At the DFT-HSE06 level, a (010) film of RuIrCo3 (around 7 Å in thickness, indices relative to the ordered structure's axes, outermost Co exchanged for Rh) (remark: doubtful) shows a work function Φ of 4.97 eV.

According to DFT (LDA), the (001) facet of NbNi4 in Imma (18.3-Å-thick slab) has a work function Φ of 5.12 eV.

According to DFT-HSE06, the (100) surface of La5SiTe4 in I4/m (10.0 Å film) has a work function Φ of 2.71 eV.

According to v2-sregTM, the (010) facet of CuP4 in P21/c (7.3-Å-thick slab) has a work function Φ of 5.15 eV.

According to DFT (LDA), the (10-11) facet of AlB2 in P6/mmm (10.2-Å-thick slab) has a work function Φ of 4.50 eV.

At the DFT-r2SCAN level, the (10-10) facet of Co in P6/mmm (11.2-Å-thick slab) shows a work function Φ of 4.64 eV. In experiments on Co (phase not stated), the work function is 5 eV (typical literature value).

According to DFT-PBEsol, the (110) facet of VMoFe2 in P4/mmm (7.7-Å-thick slab) has a work function Φ of 4.73 eV.

According to DFT-PBEsol, the (110) surface of Ti5Mo3 in P4/mmm (9.0 Å film) has a work function Φ of 4.62 eV.